First-principles data

A15 Nb3Si (Pm-3n), r2SCAN structure | LAK (remark: the lattice has imaginary phonons at 295 K in one or more functionals) | ballistic-limit conductance per cross-sectional area, current crossing the (001) plane: 0.748 ×10¹⁵ S/m² | ballistic-limit conductance per cross-sectional area, current crossing the (110) plane: 0.806 ×10¹⁵ S/m² | ballistic-limit conductance per cross-sectional area, current crossing the (111) plane: 0.823 ×10¹⁵ S/m²
BaPtP (P213), r2SCAN structure | LAK | ballistic-limit conductance per cross-sectional area, current crossing the (001) plane: 0.136 ×10¹⁵ S/m² | ballistic-limit conductance per cross-sectional area, current crossing the (110) plane: 0.138 ×10¹⁵ S/m² | ballistic-limit conductance per cross-sectional area, current crossing the (111) plane: 0.140 ×10¹⁵ S/m²
Ca7Tl3N2 (Cmmm), r2SCAN structure, axes c < a < b | HSE06 hybrid DFT | ballistic-limit conductance per cross-sectional area, current crossing the (111) plane: 0.397 ×10¹⁵ S/m²
Y5Si3H (P63/mcm), r2SCAN structure | LAK (remark: a lower, magnetic state may exist) | ballistic-limit conductance per cross-sectional area, current crossing the (0001) plane: 0.296 ×10¹⁵ S/m² | ballistic-limit conductance per cross-sectional area, current crossing the (10-10) plane: 0.192 ×10¹⁵ S/m² | ballistic-limit conductance per cross-sectional area, current crossing the (11-20) plane: 0.194 ×10¹⁵ S/m² | ballistic-limit conductance per cross-sectional area, current crossing the (10-11) plane: 0.262 ×10¹⁵ S/m²
Ni2In3 (P-3m1) | RPBE (remark: not checked against measurements) | ballistic-limit conductance per cross-sectional area, current crossing the (0001) plane: 0.410 ×10¹⁵ S/m² | ballistic-limit conductance per cross-sectional area, current crossing the (10-10) plane: 0.531 ×10¹⁵ S/m² | ballistic-limit conductance per cross-sectional area, current crossing the (11-20) plane: 0.518 ×10¹⁵ S/m² | ballistic-limit conductance per cross-sectional area, current crossing the (10-11) plane: 0.508 ×10¹⁵ S/m² | mean ballistic G/A, averaged over all planes: 0.497 ×10¹⁵ S/m²
TiS (P-6m2), r2SCAN structure | r2SCAN meta-GGA | ballistic-limit conductance per cross-sectional area, current crossing the (0001) plane: 0.0832 ×10¹⁵ S/m² | ballistic-limit conductance per cross-sectional area, current crossing the (10-10) plane: 0.0821 ×10¹⁵ S/m² | ballistic-limit conductance per cross-sectional area, current crossing the (11-20) plane: 0.0831 ×10¹⁵ S/m² | ballistic-limit conductance per cross-sectional area, current crossing the (10-11) plane: 0.0893 ×10¹⁵ S/m²
OsSi (Pm-3m) | HSE06 hybrid DFT (remark: not checked against measurements) | ballistic-limit conductance per cross-sectional area, current crossing the (001) plane: 0.461 ×10¹⁵ S/m² | ballistic-limit conductance per cross-sectional area, current crossing the (110) plane: 0.484 ×10¹⁵ S/m² | ballistic-limit conductance per cross-sectional area, current crossing the (111) plane: 0.497 ×10¹⁵ S/m² | mean ballistic G/A, averaged over all planes: 0.483 ×10¹⁵ S/m²
LiRhAl2 (Fm-3m) | RPBE (remark: not checked against measurements) | ballistic-limit conductance per cross-sectional area, current crossing the (001) plane: 0.882 ×10¹⁵ S/m² | ballistic-limit conductance per cross-sectional area, current crossing the (110) plane: 0.863 ×10¹⁵ S/m² | ballistic-limit conductance per cross-sectional area, current crossing the (111) plane: 0.877 ×10¹⁵ S/m² | mean ballistic G/A, averaged over all planes: 0.875 ×10¹⁵ S/m²
TaPtTe5 (Cmcm), r2SCAN structure, axes a < b < c | LAK (remark: without dispersion, so weakly bound layers or chains may lie too far apart) | ballistic-limit conductance per cross-sectional area, current crossing the (111) plane: 0.245 ×10¹⁵ S/m²
ZrP (Fm-3m), r2SCAN structure | DFT (PBEsol) | ballistic-limit conductance per cross-sectional area, current crossing the (001) plane: 0.684 ×10¹⁵ S/m² | ballistic-limit conductance per cross-sectional area, current crossing the (110) plane: 0.784 ×10¹⁵ S/m² | ballistic-limit conductance per cross-sectional area, current crossing the (111) plane: 0.831 ×10¹⁵ S/m²
LaNiBN (P4/nmm), r2SCAN structure | LAK | ballistic-limit conductance per cross-sectional area, current crossing the (001) plane: 0.457 ×10¹⁵ S/m² | ballistic-limit conductance per cross-sectional area, current crossing the (100) plane: 0.664 ×10¹⁵ S/m² | ballistic-limit conductance per cross-sectional area, current crossing the (110) plane: 0.675 ×10¹⁵ S/m² | ballistic-limit conductance per cross-sectional area, current crossing the (101) plane: 0.632 ×10¹⁵ S/m² | ballistic-limit conductance per cross-sectional area, current crossing the (111) plane: 0.650 ×10¹⁵ S/m²
LuNiSi2 (Cmcm), r2SCAN structure, axes a < c < b | LAK | ballistic-limit conductance per cross-sectional area, current crossing the (001) plane: 0.590 ×10¹⁵ S/m² | ballistic-limit conductance per cross-sectional area, current crossing the (100) plane: 0.549 ×10¹⁵ S/m² | ballistic-limit conductance per cross-sectional area, current crossing the (010) plane: 0.424 ×10¹⁵ S/m² | ballistic-limit conductance per cross-sectional area, current crossing the (110) plane: 0.548 ×10¹⁵ S/m² | ballistic-limit conductance per cross-sectional area, current crossing the (101) plane: 0.562 ×10¹⁵ S/m² | ballistic-limit conductance per cross-sectional area, current crossing the (011) plane: 0.586 ×10¹⁵ S/m²